Calculated properties

According to vdW-DF3-opt2, ordered TiPtNiIn₀.₅Al₀.₅ (P4̄m2) has a volume of 14.7 Å³ per atom.